monoclinic rubidium sodium bismuth bromide (Rb₂NaBiBr₆) [P2₁/c, no. 14] / r2SCAN+rVV10 / electrons per atom (filled shells, Rb 4p): 6.0 / band centre from the valence band top (filled shells, Rb 4p): -9.08 eV / electrons per atom (filled shells, Bi 6s): 2.0 / band centre from the valence band top (filled shells, Bi 6s): -9.11 eV / electrons per atom (filled shells, Bi 6p): 2.0 / electrons per atom (filled shells, Br 4p): 5.6
monoclinic zirconium cobalt boride (ZrCo₂B₂) [P2₁/m, no. 11] / r2SCAN meta-GGA / nearest neighbours (Co–B): 1.97 Å / nearest neighbours (Zr–B): 2.49 Å
Sr3Mg2In3 [Immm] / r2SCAN meta-GGA / states at the Fermi level per eV per atom of its element (Sr 4d): 0.42 / states at the Fermi level per eV per atom of its element (In 5s): 0.038 / states at the Fermi level per eV per atom of its element (In 5p): 0.53
triclinic Fe-Ni-Pt compound Fe₄Ni₇Pt [P-1, no. 2] / r2SCAN meta-GGA / electrons per atom (filled shells, Fe 3d): 6.6 / band centre from the Fermi level (filled shells, Fe 3d): -3.38 eV / electrons per atom (filled shells, Ni 3d): 8.8 / band centre from the Fermi level (filled shells, Ni 3d): -2.32 eV / electrons per atom (filled shells, Pt 5d): 9.0 / band centre from the Fermi level (filled shells, Pt 5d): -4.31 eV
monoclinic strontium aluminum germanide (Sr₃AlGe₃) [C2/m, no. 12] / r2SCAN meta-GGA / interband ε2 (0.5 eV): 18 / interband ε2 (0.75 eV): 24 / interband ε2 (1 eV): 13 / interband ε2 (1.25 eV): 13 / interband ε2 (1.5 eV): 13 / interband ε2 (2 eV): 14
hexagonal lanthanum platinum aluminum germanide (La₃PtAl₃Ge₂) [P-62m, no. 189] / r2SCAN meta-GGA / nearest neighbours (Pt–Al): 2.72 Å / nearest neighbours (Al–Ge): 2.96 Å / nearest neighbours (La–Pt): 3.04 Å
Mg3Ga4Al7 [C2/m] / r2SCAN meta-GGA / plasma frequency: 5.16 eV / rms Fermi velocity: 7.86 ×10⁵ m/s / resistivity times mean free path: 15.6 ×10⁻¹⁶ Ω m² / lowest plasma frequency: 3.92 eV / highest plasma frequency: 6.48 eV / resistivity times mean free path along best axis: 10.7 ×10⁻¹⁶ Ω m²
rhombohedral rubidium lanthanum niobium chloride (RbLaNb₆Cl₁₈) [R3, no. 146] / r2SCAN+rVV10 / energy above hull: 0.0 meV/atom / cohesive energy: 4.53 eV/atom / density: 3.63 g/cm³
trigonal sodium yttrium magnesium chloride (NaYMgCl₆) [P-31c, no. 163] / r2SCAN+rVV10 / hole mass (in the ab plane): 14 m_e / hole mass (along c): 1.1 m_e
rhombohedral Ce-Lu-Ru compound CeLu₃Ru₃ [R3m, no. 160] / r2SCAN meta-GGA / electrons per atom (filled shells, Ce 5d): 2.7 / band centre from the Fermi level (filled shells, Ce 5d): -2.68 eV / electrons per atom (filled shells, Ce 4f): 1.1 / band centre from the Fermi level (filled shells, Ce 4f): -1.56 eV / electrons per atom (filled shells, Lu 5d): 1.9 / band centre from the Fermi level (filled shells, Lu 5d): -2.17 eV
monoclinic strontium uranium iodide (SrUI₆) [C2/c, no. 15] / r2SCAN+rVV10 / magnetisation: 0.063 T
orthorhombic nickel indium arsenide (Ni₂InAs) [Pbcm, no. 57] / r2SCAN meta-GGA / elastic constant (C11): 155 GPa / elastic constant (C12): 120 GPa / elastic constant (C13): 101 GPa / elastic constant (C22): 171 GPa / elastic constant (C23): 111 GPa / elastic constant (C33): 189 GPa
LaPtIn [Pnma] / r2SCAN meta-GGA / interband ε2 (3 eV): 12 / interband ε2 (5 eV): 8.0
tetragonal barium bismuth antimonide (Ba₈Bi₅Sb) [I-4, no. 82] / r2SCAN+rVV10 / elastic constant (C11): 56.9 GPa / elastic constant (C12): 14.6 GPa / elastic constant (C13): 14.6 GPa / elastic constant (C33): 55.6 GPa / elastic constant (C44): 10.4 GPa / elastic constant (C66): 11.7 GPa
monoclinic Na₂C₃O₂ [C2/c, no. 15] / r2SCAN meta-GGA / field gradient Vzz (Na): -0.74 ×10²¹ V/m² / field gradient's asymmetry (Na): 0.44 / quadrupole coupling size (Na): 1.86 MHz / highest NQR line (Na): 0.960 MHz / field gradient Vzz (O): -13.1 ×10²¹ V/m² / field gradient's asymmetry (O): 0.58
monoclinic Hf₂V₂O₈(SO₄) [Cc, no. 9] / r2SCAN meta-GGA / cohesive energy with spin-orbit coupling: 6.15 eV/atom